Within r²SCAN+rVV10, the etch step *TiF2 + HF(g) → *TiF2-F + H (on 1 O) (HF splitting its H-F bond; once the site has reacted with 2 HF) on bare anatase TiO2(101) (1.16 nm² cell) is found to have a Ti-F separation at the saddle point (bond formed in the reaction) of 2.46 Å, a F-H separation at the saddle point (bond broken in the reaction) of 1.02 Å and a lower bound on the imaginary frequency of the transition state of 81 cm^-1.